A Ga atom (neighbours O at 1.83, 1.87, 1.89 and 1.90 Å; nearest metal Zn at 2.94 Å; 4.63 Å from the defect) at an O vacancy (charge +1; the missing O was bonded to 1 In, 1 Ga and 2 Zn; nearest metals Ga at 1.8 Å, In at 2.1 Å, Zn at 2.3 Å, Zn at 2.5 Å and In at 3.6 Å) in InGaZnO$_{4}$ quenched into the amorphous state at 270 K ps⁻¹ was studied in HSE06 on r2SCAN geometries (remark: a learned potential made the glass; this form is never the stable one in HSE06), where its net s spin on the atom (in its PAW sphere) equals 0.003 electrons, its net p spin on the atom (in its PAW sphere) equals 0.004 electrons and its net d spin on the atom (in its PAW sphere) equals 0.001 electrons.